Compound; Space group; Functional; Calculated VBM–CBM gap [eV]
BiSb3O8; C2; B3LYP; 4.20
SrAg2P4; I4/mmm; GGA-PBEsol; 0.00